| compound | case | theory | remark | result |
|---|---|---|---|---|
| a regular Si-N bond near the interface of Si3N4 on Si(001) | 0.5 Å into the Si from interface 1, total charge 0, reaction: among the atoms of Si-N + HF, a step that breaks F-H and forms Si-F and N-H | HSE06 | one path at one site in one model; not checked against measurements | E$_{IS}$ − E(site⁰) − E(HF, gas) 0.19 eV; E$_{FS}$ relative to neutral site + HF(g) 0.07 eV |
| V_O near the interfaces of SiO$_{2}$ on the two polar faces of 4H-SiC | 3.1 Å into the amorphous SiO2 from interface 1, the Si face, (0001), of 4H-SiC against SiO2, total charge 0, reaction: Si-Si + HF → Si-F + H-Si | HSE06 | one path at one site in one model; not checked against measurements | E$_{IS}$ − E(site⁰) − E(HF, gas) 0.46 eV; energy of the transition state with respect to the neutral site plus free HF 1.11 eV; E$_{FS}$ relative to neutral site + HF(g) -1.32 eV |
| regular aluminum–oxygen bond near the interface of Al$_{2}$SiO$_{5}$ on GaN(0001) | 1.4 Å into the amorphous Al2SiO5 from interface 1, the Ga face, (0001), of GaN against Al2SiO5, total charge 0, reaction: among the atoms of Al-O + HF, a step that breaks O-H, O-Al, O-Al, Al-F, Al-O and Al-F and forms O-H, Al-O, Al-F and Al-O | HSE06 | one path at one site in one model; an end point may not be fully relaxed; not checked against measurements | E$_{IS}$ − E(site⁰) − E(HF, gas) 0.47 eV |